Simulation summary

With r2SCAN, we obtain for YGa (Cmcm, #63) a magnetic moment of 0.13 μB per atom. With HSE06, we obtain for TlAg2AuS2 (P-31m, #162) a magnetic moment of 0.00 μB per atom.